gaseous CHF2OCH3, name: difluoromethyl methyl ether | binary-encounter-Bethe (BEB) theory on G0W0 levels//ωB97X-D3(BJ) (remark: not checked against measurements) | total ionization cross section at an incident electron energy of 200 eV 7.64 Å² | total ionization cross section at an incident electron energy of 500 eV 4.88 Å² | total ionization cross section at an incident electron energy of 1000 eV 3.06 Å²
gaseous CF3OO, name: trifluoromethylperoxyl radical | binary-encounter-Bethe (BEB) theory on G0W0 levels//ωB97X-D3(BJ) (remark: not checked against measurements) | total ionization cross section at an incident electron energy of 200 eV 7.08 Å² | total ionization cross section at an incident electron energy of 500 eV 4.73 Å² | total ionization cross section at an incident electron energy of 1000 eV 3.03 Å²
gaseous WHF5, name: pentafluorohydridotungsten | binary-encounter-Bethe (BEB) theory on G0W0 levels//ωB97X-D3(BJ) (remark: not checked against measurements) | total ionization cross section at an incident electron energy of 200 eV 9.39 Å² | total ionization cross section at an incident electron energy of 500 eV 6.24 Å² | total ionization cross section at an incident electron energy of 1000 eV 3.98 Å²
gaseous TiF(OH)3, name: fluorotrihydroxotitanium | binary-encounter-Bethe (BEB) theory on G0W0 levels//ωB97X-D3(BJ) (remark: not checked against measurements) | total ionization cross section at an incident electron energy of 200 eV 9.39 Å² | total ionization cross section at an incident electron energy of 500 eV 5.98 Å² | total ionization cross section at an incident electron energy of 1000 eV 3.75 Å²